Calculated properties

Calculations on Ir₃Te₂Se₄ in Cm with AM05 (remark: doubtful: it includes the strain energy of another functional's geometry) yield a mixing energy relative to IrTe₂ and IrSe₂ in the C2/m structure of 8.781 meV atom⁻¹.